Calculations on LiCaBr3 (P21/m) with r2SCAN+rVV10 yield a CBM effective mass of 0.91 m_0.